According to Meep, on r²SCAN with the gap of HSE06, monoclinic Ga13O6Se9 (space group No. 5) (gap: HSE06, wavelength: 248, period: 100, width: 30, height: 150) has a wire-grid PER at 248 nm of 44.2 dB and a WGP transmittance at 248 nm of 32 %.

At the Meep, on r²SCAN with the gap of HSE06 level, hexagonal NbSi2N4 (space group No. 194) shows a wire-grid PER at 248 nm of 18.0 dB and a WGP transmittance at 248 nm of 56 %.